At the PBE level, ferroelectric NNaO2 shows a maximum first-shell N–neighbour separation r_max of 1.273 angstrom.